Q: What does LAK give for Nb2CAs MAX phase in P63/mmc (r2SCAN structure)?
A: The ballistic conductance per unit area across the (0001) plane is 0.643 ×10¹⁵ S/m², the ballistic conductance per unit area across the (10-10) plane is 0.550 ×10¹⁵ S/m², the ballistic conductance per unit area across the (11-20) plane is 0.551 ×10¹⁵ S/m² and the ballistic conductance per unit area across the (10-11) plane is 0.560 ×10¹⁵ S/m².

Task: estimate the r2SCAN with spin–orbit coupling result for Ca3Au4 in R-3, no. 148 (r2SCAN structure).
Answer: ballistic conductance per unit area across the (0001) plane 0.300 ×10¹⁵ S/m², ballistic conductance per unit area across the (10-10) plane 0.259 ×10¹⁵ S/m², ballistic conductance per unit area across the (11-20) plane 0.260 ×10¹⁵ S/m² and ballistic conductance per unit area across the (10-11) plane 0.297 ×10¹⁵ S/m²

Q: What does PBEsol give for TaNi2TeSe in Pnma (r2SCAN structure, axes b < a < c) (remark: without dispersion, so weakly bound layers or chains may lie too far apart)?
A: The ballistic conductance per unit area across the (001) plane is 0.0648 ×10¹⁵ S/m², the ballistic conductance per unit area across the (100) plane is 0.464 ×10¹⁵ S/m², the ballistic conductance per unit area across the (010) plane is 0.412 ×10¹⁵ S/m², the ballistic conductance per unit area across the (110) plane is 0.416 ×10¹⁵ S/m², the ballistic conductance per unit area across the (101) plane is 0.435 ×10¹⁵ S/m² and the ballistic conductance per unit area across the (011) plane is 0.404 ×10¹⁵ S/m².

Task: estimate the HSE06 result for ordered PtCd0.5Zn0.5 in P4/mmm, no. 123 (remark: not checked against measurements).
Answer: ballistic conductance per unit area across the (001) plane 0.751 ×10¹⁵ S/m², ballistic conductance per unit area across the (100) plane 0.613 ×10¹⁵ S/m², ballistic conductance per unit area across the (110) plane 0.547 ×10¹⁵ S/m², ballistic conductance per unit area across the (101) plane 0.602 ×10¹⁵ S/m², ballistic conductance per unit area across the (111) plane 0.570 ×10¹⁵ S/m² and direction-averaged specific Sharvin conductance 0.626 ×10¹⁵ S/m²